First-principles data

At the RPBE ΔSCF on r2SCAN+rVV10 geometries level, an In atom (in C2H6In; bonded to 2 C, and to 3 Ru of the surface) of the adsorbed product of the step InMe3 → InMe2* + Me* on bare Ru(0001) (coverage 0.99 per nm²) (remark: not checked against measurements; the product may have lower forms) shows a core-level In 3d5/2 binding-energy shift (relative to In bonded to 3 C in gaseous InMe3, after adding the adsorbate-free surface's work function) of -2.07 eV.